compound & case & method & shortest P–S bond length, q = -1 [angstrom] & distance of the P atom from the lattice site, charge -1 [angstrom] & shortest P–S bond length, q = -2 [angstrom] & distance of the P atom from the lattice site, charge -2 [angstrom] & shortest P–S bond length, q = -3 [angstrom] & distance of the P atom from the lattice site, charge -3 [angstrom] \\
\hline
zinc-blende ZnS & phosphorus replacing zinc (P_Zn) & DD-RSH-CAM & 2.28 & 0.87 & 2.28 & 1.44 & 2.18 & 1.83 \\